* Ru₂PtCuAl₂ [No. 123], Pd_{Pt}, site fraction 1/4: MS-PBEl D(E) averaged from about 0.4 eV below to about 0.4 eV above E_F 0.803 states/eV per atom
* Ti₂OF₅ [No. 44], vanadium substitutional on Ti, site fraction 1/8: DFT-PBEsol D(E) averaged from about 0.4 eV below to about 0.4 eV above E_F 0.432 states/eV per atom, spin polarization P close to the Fermi level 53.95 %, cell spin magnetic moment 4.958 Bohr magnetons
* SrAg₄Zn [No. 156], Ca_{Sr}, site fraction 1/9: DFT-PBEsol D(E) averaged from about 0.4 eV below to about 0.4 eV above E_F 0.402 states/eV per atom
* RuB [No. 187], Ag_{Ru}, site fraction 1/18: DFT (LDA) D(E) averaged from about 0.4 eV below to about 0.4 eV above E_F 0.356 states/eV per atom
* Sc6Ru5Ge [Immm]: DFT-HSE06 D(E) averaged from about 0.4 eV below to about 0.4 eV above E_F 0.307 states/eV per atom
* La₈GeSe₄S₃ [No. 166], Geᵢ×, simulation box of 32 atoms: vdW-DF3-opt2 D(E) averaged from about 0.4 eV below to about 0.4 eV above E_F 0.455 states/eV per atom
* Zr₁₀Ga₆C [No. 162], Bᵢ×, simulation box of 34 atoms: HISS D(E) averaged from about 0.4 eV below to about 0.4 eV above E_F 0.512 states/eV per atom
* Mg2HfZrSb4 [P2/m]: DFT-HSE06 D(E) averaged from about 0.4 eV below to about 0.4 eV above E_F 0.200 states/eV per atom
* Ba2Au3Zn4Sn [C222], Cu substituting for Zn (site 2 of 3), 1 in 12: DFT-HSE06 D(E) averaged from about 0.4 eV below to about 0.4 eV above E_F 0.403 states/eV per atom
* 2H-NbS₂ [No. 194]: DFT (LDA) D(E) averaged from about 0.4 eV below to about 0.4 eV above E_F 0.719 states/eV per atom
* Heusler HfCu₂Al: DFT-PBEsol D(E) averaged from about 0.4 eV below to about 0.4 eV above E_F 0.299 states/eV per atom
* Fe₆CoNi [No. 123]: DFT-r2SCAN D(E) averaged from about 0.4 eV below to about 0.4 eV above E_F 0.456 states/eV per atom, spin polarization P close to the Fermi level -40.19 %, maximum local spin moment 2.973 Bohr magnetons, local orbital moment on the most magnetic species 0.048 Bohr magnetons, mixing energy relative to Fe₃Co and Fe₃Ni in the Fm-3m structure -11.12 meV/atom
* AgInSe₂ [No. 166], Ru_{Ag}, site fraction 1/13: DFT-PBEsol D(E) averaged from about 0.4 eV below to about 0.4 eV above E_F 0.329 states/eV per atom
* Hf₂Ir₂CoNiAl₂ [No. 115]: DFT-r2SCAN D(E) averaged from about 0.4 eV below to about 0.4 eV above E_F 0.417 states/eV per atom, spin polarization P close to the Fermi level 31.28 %, maximum local spin moment 1.434 Bohr magnetons
* Ca₃Mg₂Ag [No. 123]: LAK D(E) averaged from about 0.4 eV below to about 0.4 eV above E_F 0.708 states/eV per atom
* Ti₃VN₄ [No. 65]: SCAN D(E) averaged from about 0.4 eV below to about 0.4 eV above E_F 0.478 states/eV per atom
* Ba₃SrPt₃ [No. 148], V_{Ba}×, simulation box of 28 atoms: DFT-PBEsol D(E) averaged from about 0.4 eV below to about 0.4 eV above E_F 0.469 states/eV per atom
* Ca₂AgSi₃ [No. 69], Pt_{Ag}, site fraction 1/4: LAK D(E) averaged from about 0.4 eV below to about 0.4 eV above E_F 0.206 states/eV per atom
* Cs3KAg4F12 [P422]: DFT-PBEsol D(E) averaged from about 0.4 eV below to about 0.4 eV above E_F 0.257 states/eV per atom, mixing energy relative to CsAgF₃ and KAgF₃ in the I4/mcm structure 0.514 meV/atom
* Ta₂MoN₃ [No. 26], V_{N}× (next to 4 Mo and 1 Ta), simulation box of 24 atoms: OFR2 D(E) averaged from about 0.4 eV below to about 0.4 eV above E_F 0.325 states/eV per atom
* Rh₂Te [No. 157]: MGGAC D(E) averaged from about 0.4 eV below to about 0.4 eV above E_F 0.573 states/eV per atom
* PtNi₅Al₆ [No. 123], V_{Al}× (site 3 of 3), simulation box of 48 atoms: HSE12s D(E) averaged from about 0.4 eV below to about 0.4 eV above E_F 0.297 states/eV per atom
* Sr₂Ir₄InGe₃ [No. 115], Ge_{Ir}× (site 1 of 3), simulation box of 30 atoms: BEEF-vdW D(E) averaged from about 0.4 eV below to about 0.4 eV above E_F 0.477 states/eV per atom
* Co₄CuPt₃Ni₆ [No. 1]: DFT-PBEsol D(E) averaged from about 0.4 eV below to about 0.4 eV above E_F 1.210 states/eV per atom, spin polarization P close to the Fermi level -56.18 %, maximum local spin moment 1.810 Bohr magnetons, mixing energy relative to Co₂Pt₂Ni₃ and Co₂Cu₂Ni₃ in the C2/m structure 0.827 meV/atom
* Fe₆CoPd [No. 166], Ru_{Fe} (next to 1 Co, 10 Fe and 3 Pd), site fraction 1/24: DFT-PBEsol D(E) averaged from about 0.4 eV below to about 0.4 eV above E_F 0.910 states/eV per atom, spin polarization P close to the Fermi level -22.44 %, cell spin magnetic moment 68.38 Bohr magnetons, maximum local spin moment 2.769 Bohr magnetons
* Nb2TiSe6, As substituting for Se (next to 1 Nb and 2 Ti) in a sheet, 1 in 18: DFT-HSE06 D(E) averaged from about 0.4 eV below to about 0.4 eV above E_F 0.339 states/eV per atom
* HfTaTe₂Se₂ [No. 10]: HSE06+D3(BJ) D(E) averaged from about 0.4 eV below to about 0.4 eV above E_F 0.337 states/eV per atom
* TiTaMoAl [No. 99], Nb_{Ta}, site fraction 1/8: DFT-PBEsol D(E) averaged from about 0.4 eV below to about 0.4 eV above E_F 0.562 states/eV per atom
* Sc₃RhIn₃Sn₂ [No. 157], V_{Sn}×, simulation box of 27 atoms: DFT-PBEsol D(E) averaged from about 0.4 eV below to about 0.4 eV above E_F 0.504 states/eV per atom
* Nb₄MoGe₃ [No. 15]: HSE12s D(E) averaged from about 0.4 eV below to about 0.4 eV above E_F 0.475 states/eV per atom
* TiPt₄Se₁₀ [No. 164], Se_{Pt}× (site 2 of 2), simulation box of 45 atoms: rVV10 D(E) averaged from about 0.4 eV below to about 0.4 eV above E_F 0.339 states/eV per atom
* CaPd₂Ga₃ [No. 191], Caᵢ×, simulation box of 36 atoms: SG4 D(E) averaged from about 0.4 eV below to about 0.4 eV above E_F 0.427 states/eV per atom